Computed values

1. aqueous half-reaction [Mn(NH3)3(H2O)3]³⁺ + e⁻ ⇌ [Mn(NH3)3(H2O)3]²⁺: r2SCAN-D4/SMD//B3LYP-D4 with no outer waters and a literature proton hydration energy (remark: the same calculation in ωB97M-V/SMD missed its lab check; the method's mean absolute error on like measurements is 0.26 V) standard reduction potential on the SHE scale 0.88 V
2. Σ3 (112)[1-10] symmetric tilt CSL boundary in CsCl-type RuAl with Al substituted by Sn, area per solute atom of 0.87 nm²: DFT (r2SCAN) (remark: not checked against measurements; the host has moments that may be an artifact) Rice-Wang ΔW_sep per solute, most favorable free-surface site on either side of the fracture (< 0 embrittling) -1.47 eV, change in work of separation per area, solute in the most favourable surface site on either side of the fracture -0.27 J m⁻², fracture-surface segregation energy, lowest over the sites of both surfaces, relative to substitutional solute in bulk RuAl (negative = attractive) -1.55 eV
3. amorphous Ga-Zn oxide (Ga:Zn = 2:1), Zn atom (with a share of the trapped electrons; neighbours O at 1.94, 1.97 and 1.99 Å; nearest metal Ga at 2.49 Å; 2.74 Å from the defect) at interstitial H (charge -1; as a hydroxyl; nearest metals Ga at 2.5 Å, Ga at 2.5 Å, Zn at 2.6 Å, Zn at 2.7 Å and Ga at 3.1 Å): DFT (r2SCAN) (remark: such values missed their lab check; a learned potential made the glass; metals trap two of the electrons, and in HSE06 such forms are almost never as stable as charge +1; includes a lasting rearrangement of the glass) electric quadrupole interaction constant C_Q(⁶⁷Zn) 11.6 MHz, asymmetry ηQ of the quadrupole coupling tensor 0.34
4. reaction Ru(cyclo[C(C(CH3)2)CHCHC(CH3)CHCH])* → Ru* + cyclo[C(C(CH3)2)CHCHC(CH3)CHCH]* on Ru(0001): r2SCAN+rVV10//rev-vdW-DF2 (remark: the same calculation in rev-vdW-DF2 missed its lab check; the barrier may be too low, as DFT didn't follow the whole path) forward activation barrier from the adsorbed reactant 0.43 eV